Formula	Space group	Case	Functional	Result
ordered Hf₀.₇₅Zr₀.₂₅S₂	-	freestanding sheet	DFT-r2SCAN	ionization potential 6.75 eV
CuAg₄S₂	R-3m, rhombohedral	-	DFT-PBEsol	heat of formation 0.00 eV/atom
SnGaMn	-	(001)-oriented film, ~12 Å thick, outermost Sn replaced by Ge	HISS	D(E) averaged from about 0.2 eV below to about 0.2 eV above EF 0.235 states/eV per atom; DOS spin polarization near EF -4.92 %; largest local magnetic moment (spin contribution) 3.997 μB
TaLiF₆	R-3, rhombohedral	Zn-for-Li substitution, site fraction 1/4	DFT-PBEsol	total magnetic moment per cell 1 μB; largest local magnetic moment (spin contribution) 0.247 μB